| formula | symmetry | system | method | remark | result |
|---|---|---|---|---|---|
| cubic Y2O3 | Ia-3 | Ir on Y's site, on the 8a site with 6 O neighbours at a mean 2.28 Å | r²SCAN | the spin is unsure | local magnetic moment on the Ir atom in charge state +3, within its PAW sphere 1.64 Bohr magnetons; local magnetic moment on the Ir atom in charge state +2, within its PAW sphere 1.27 Bohr magnetons; local magnetic moment on the Ir atom in charge state +1, within its PAW sphere 0.72 Bohr magnetons; local magnetic moment on the Ir atom in charge state -1, within its PAW sphere 0.80 Bohr magnetons |
| ZnInGaO4 | R3m | Ir on In's site | r²SCAN | the spin is unsure | local magnetic moment on the Ir atom in charge state +1, within its PAW sphere 0.72 Bohr magnetons |